First-principles data

Within r²SCAN, BiGaAsO6 (P-31c) is found to have a states at the Fermi level per eV per atom of its element (O 2p) of 0.24.